## WGeSi in Cm
r2SCAN meta-GGA results
mean W–neighbor distance (10 nearest neighbors): 2.662 Å